Simulation summary

ZnNi4O5 in C2/m
functional: r2SCAN+U
highest mode slope: 3.3 cm-1/GPa
highest mode Gruneisen parameter: 1.33
least Gruneisen parameter of modes from 50 cm-1: 0.8
bulk modulus: 209 GPa

Heusler Ni2ZrIn
functional: r²SCAN
highest mode slope: 2.6 cm-1/GPa
highest mode Gruneisen parameter: 1.97
least Gruneisen parameter of modes from 50 cm-1: 1.97
bulk modulus: 153 GPa